PBEsol+SOC predicts that hafnium at the strontium position (HfSr) in scheelite-type SrMoO4 (I41/a, tetragonal) (substituted fraction x = 1/4) (remark: doubtful: the moment doesn't fit the electron count, so bands are partly filled on this k-mesh) has a net spin moment of the cell of 0.886 μB, a largest spin moment on one atom of 0.563 μB and a largest orbital moment on one atom, in size of 0.020 μB.